Computed values

Compound & Space group & Case & Method & Remark & Maximum zone-center phonon frequency (no LO-TO splitting) [cm⁻¹] \\
\hline
Rh3Ru & Pm-3m & on the lattice of Rh3Co & HISS & without LO-TO splitting & 204 \\
V$_{8}$Au & #139 & (001) biaxial strain, ε$_{∥}$ = +2%, ε$_{⊥}$ = 0 & PBEsol & without LO-TO splitting & 321 \\
GeSiC2 & P-4m2 & - & PBEsol & without LO-TO splitting & 778 \\
NbWSiC$_{3}$ & #156 & - & r2SCAN & without LO-TO splitting & 751 \\
Al4Sb3Se & Pmm2 & - & r2SCAN & without LO-TO splitting & 326 \\
Cd5SSe3Te & R3m & - & PET-OMAD-S (machine-learned potential) & without LO-TO splitting & 275 \\
ordered HgS$_{0.5}$Te$_{0.5}$ & #160 & - & MACE-MPA-0 (machine-learned potential) & without LO-TO splitting & 240 \\
ordered HgS$_{0.6}$Te$_{0.4}$ & #119 & - & Stillinger-Weber (force field) & without LO-TO splitting & 340 \\
AgLaO$_{2}$ & #166 & - & HSE06 & without LO-TO splitting & 573 \\
W$_{3}$MoS$_{2}$Se$_{6}$ & #156 & -0.75% (0001) biaxial strain & rVV10 & without LO-TO splitting & 402 \\
Al4PAs2Sb & I-42m & +3% uniaxial strain along [100] & r2SCAN & without LO-TO splitting & 403 \\
CsLaSe$_{2}$O$_{8}$ & #164 & - & MACE-MPA-0 (machine-learned potential) & without LO-TO splitting & 884 \\